ClHf2PSSe, freestanding sheet by PBEsol (remark: doubtful) → E_vac − E_CBM 5.12 eV